SOGGA gives Sn7Ge7Si2 (P3m1) (-2% biaxial strain in the (10-10) plane) an energy relative to the unstrained cell of 8.720 meV/atom and a mean in-plane stress, positive in tension of -2.495 GPa.
r2SCAN predicts that Mg2PbCl6 (magnesium lead chloride) (P-31m) (+3% biaxial strain in the (0001) plane, other dimensions held) has an energy relative to the unstrained cell of 11.98 meV/atom and a mean in-plane stress, positive in tension of 2.592 GPa.
PET-OMat-S (machine-learned potential) predicts that intermetallic CoPt2Cu3 (Pmmm) (+1.5% biaxial strain in the (001) plane, other dimensions held) has an energy relative to the unstrained cell of 7.030 meV/atom and a mean in-plane stress, positive in tension of 5.517 GPa.
r2SCAN gives intermetallic Sc2Ni9Ga (P4/mmm) (-2.4% biaxial strain in the (001) plane) (remark: doubtful) an energy relative to the unstrained cell of 9.447 meV/atom and a mean in-plane stress, positive in tension of -5.539 GPa.
GFN1-xTB (tight binding) gives B20 CoSi (P213) (-3% biaxial strain in the (110) plane) an energy relative to the unstrained cell of 20.20 meV/atom and a mean in-plane stress, positive in tension of -9.505 GPa.
SevenNet-l3i5 (machine-learned potential) gives Rb2Na2Pb4SbAs3 (Cm) (+2% biaxial strain in the (001) plane, other dimensions held) an energy relative to the unstrained cell of 3.483 meV/atom and a mean in-plane stress, positive in tension of 0.742 GPa.
HSE06 predicts that NbCoCu4 (F-43m) (-1.5% biaxial strain in the (001) plane) has an energy relative to the unstrained cell of 5.740 meV/atom and a mean in-plane stress, positive in tension of -5.062 GPa.
MACE-MPA-0 (machine-learned potential) gives La2TiGeO7 (Cmc21) (+4.5% shear strain between [001] and [100]) an energy relative to the unstrained cell of 7.787 meV/atom and a shear stress of 4.241 GPa.